Q: What does GGA-PBEsol give for Ba6SrMg2Ca3 [Imm2, no. 44]?
A: The formation enthalpy is 0.03 eV per atom.

Q: What does LDA give for AuGeAs2 [C2/m, no. 12] (-0.75% biaxial strain in the (010) plane)?
A: The near-Fermi-level density of states (DOS, window half-width ≈ 0.2 eV) is 0.323 states/eV per atom and the average Fermi velocity is 9.112 10⁵ m/s.

Q: What does LDA give for KLaSn2O6 [Imm2, no. 44]?
A: The computed band-gap energy is 1.76 eV.

Q: What does r2SCAN+D3(BJ) give for 1T-TiS2?
A: The lowest optical phonon frequency at Γ (imaginary shown as negative) is 138.1 cm⁻¹.

Task: estimate the GGA-PBEsol result for Ba2AlNbO6 [Fm-3m, no. 225].
Answer: Poisson's ratio (Voigt–Reuss–Hill average) 0.250, longitudinal sound velocity vl (polycrystalline) 6.914 km/s, aggregate shear-wave velocity VS 3.990 km/s and Debye temperature from elastic constants 568.4 K

Task: estimate the HSE result for SnSi3 [Pmmn, no. 59] (-2.25% biaxial strain in the (010) plane).
Answer: distance from tin to the furthest atom in its first coordination sphere 2.586 Å and relative change in the (010) interplanar spacing 1.300 %

Task: estimate the GGA-PBEsol result for Al4P3As [R3m, no. 160] (-1% biaxial strain in the (0001) plane).
Answer: computed direct band gap 2.074 eV

Q: What does HSE give for Ti3Ta [Cmcm]?
A: The computed band-gap energy is 0.00 eV.
As measured, Ti3Ta (phase not stated) has a band gap of 0 eV (a metal, no gap).

Q: What does r²SCAN give for MgSi2O5 [Cmcm, no. 63] (on the lattice of MgTi2O5)?
A: The computed band-gap energy is 3.49 eV.

Q: What does GFN1-xTB (tight binding) give for BeAg2I4 [I-42m, no. 121]?
A: The Debye temperature from elastic constants is 118.9 K.

Task: estimate the r²SCAN result for Sr2AlTaO6 [R-3, no. 148].
Answer: static dielectric constant κ 23.2
Experimentally, Sr(Al0.5Ta0.5)O3 (cubic, Fm-3m) has a static permittivity of 11.78 (ordered).

Q: What does PET-OMAD-S (machine-learned potential) give for RuB [P-6m2, no. 187] (+1.2% biaxial strain in the (11-20) plane)?
A: The lowest optical phonon frequency at Γ (imaginary shown as negative) is 538.6 cm⁻¹.